Simulation summary

monoclinic Fe2RaSe3 (Pm); r2SCAN+rVV10; absolute local spin moment on Fe including SOC 3.19 μB
CsSb2F7 (C2/c); r²SCAN; convex hull distance ΔE_hull 20 meV per atom; cohesion energy 3.83 eV per atom; density 4.50 g/cm³; E_form (SOC) -2.631 eV per atom